First-principles data

| crystal | space group | case | method | density of electronic states g(E) within roughly 0.4 eV on either side of the Fermi level [states/eV per atom] |
|---|---|---|---|---|
| Zr2WReS8 | Pmm2 | +3% shear strain between [100] and [001] | DFT (LDA) | 0.426 |